1. bond-breaking step N2H4* → NH2NH* + hydrogen adatom on ruthenium (0001) with a preadsorbed CH2CHCH2 density of 2.9 nm⁻², 1.02 nm² cell: harmonic transition-state theory on r²SCAN+rVV10//rev-vdW-DF2 (remark: the same calculation in rev-vdW-DF2 missed its lab check on clean surfaces' barriers) log10 of the rate constant of the forward reaction in s⁻¹ at 200 °C 7.3, log10 of the rate constant of the forward reaction in s⁻¹ at 300 °C 8.4, log10 of the rate constant of the forward reaction in s⁻¹ at 400 °C 9.2, log10 of the reverse rate constant in s⁻¹ at 300 °C, per site at unit coverages -0.8
2. the reaction Rh(EtCp)(cod)* → Rh(cod)* + (EtCp)* on Rh(211) precovered with 7.9 NH per nm², 1.78 nm² cell, cod: 1,5-cyclooctadiene: harmonic transition-state theory on r²SCAN+rVV10//rev-vdW-DF2 (remark: the same calculation in rev-vdW-DF2 missed its lab check on clean surfaces' barriers; only an estimate, as no saddle converged; the slab's lower magnetic state isn't used; may be too fast, as any rise to the separated fragments isn't counted) log10 of the rate constant of the forward reaction in s⁻¹ at 200 °C 3.6, log10 of the rate constant of the forward reaction in s⁻¹ at 300 °C 5.0, log10 of the rate constant of the forward reaction in s⁻¹ at 400 °C 6.1
3. reaction Ir(CH2CHCHCH2)(Cp)* → Ir(cyclo[CCHCHCHCH])(CH2CHCHCH2)* + H* on Ir(211) precovered with 5.5 H per nm², 1.82 nm² cell: harmonic transition-state theory on r²SCAN+rVV10//rev-vdW-DF2 (remark: the same calculation in rev-vdW-DF2 missed its lab check on clean surfaces' barriers; may be too fast, as any rise to the separated fragments isn't counted) log10 of the rate constant of the forward reaction in s⁻¹ at 200 °C 8.1, log10 of the rate constant of the forward reaction in s⁻¹ at 300 °C 8.7, log10 of the rate constant of the forward reaction in s⁻¹ at 400 °C 9.2, base-10 logarithm of the reaction probability per incident gas molecule at 300 °C, if not blocked by the layer 0.0